DFT results

Within ωB97X-D3(BJ), the gas-phase protolysis WCl6 + CH3SH → W(CH3S)Cl5 + HCl is found to have a W-S distance (new bond in the first product) of 2.31 Å, a W-S Mayer bond order (new bond in the first product) of 1.35, a Hirshfeld charge on the W in the first product of 0.52 e, a H-Cl distance (new bond in the second product) of 1.28 Å and a H-Cl Mayer bond order (new bond in the second product) of 0.99.